DFT results

According to optB88-vdW//rev-vdW-DF2, CH$_{3}$C on the γ-TiAl(110) surface terminated by Al (remark: the same calculation in rev-vdW-DF2 missed its lab check) has a formation energy ΔE$_{f}$ with respect to gaseous CH$_{4}$ and H$_{2}$ of 1.43 eV.

At the r²SCAN-D4//ωB97X-D3(BJ) level, the gas-phase dissociative electron attachment e⁻ + TeEtF → TeF + C2H5⁻ (remark: not checked against measurements) shows a thermodynamic threshold energy at 0 K of 2.49 eV.

According to scalar-relativistic r²SCAN, an isolated pair of neutral C and O atoms (lowest electronic state found) has a gap from the lowest to the next electron configuration found with the atoms 0.05 Å apart of 0.33 eV, a gap from the lowest to the next electron configuration found with the atoms 0.07 Å apart of 0.80 eV, a gap from the lowest to the next electron configuration found with the atoms 0.125 Å apart of 0.89 eV, a gap from the lowest to the next electron configuration found with the atoms 0.15 Å apart of 0.56 eV, a gap from the lowest to the next electron configuration found with the atoms 0.2 Å apart of 0.13 eV and a gap from the lowest to the next electron configuration found with the atoms 0.25 Å apart of 0.10 eV.

According to r²SCAN+rVV10 with HSE06 band edges, B on Se's site in 2H-WSe2 (P63/mmc) has a zero-phonon line (ZPL) for electron capture at q = 0 of 1.20 eV, an E$_{rel}$ (e⁻ capture at q = 0) of 0.10 eV, an average phonon energy ⟨ħω⟩ for electron trapping at a defect of charge 0 of 45 meV, a lower bound on the HR factor for electron capture at charge 0 of 2.2, a classical CC-diagram barrier to nonradiative electron trapping by a defect of charge 0 of 3.03 eV and an emission bandwidth at 300 K for electron capture by a center of charge 0 of 0.19 eV.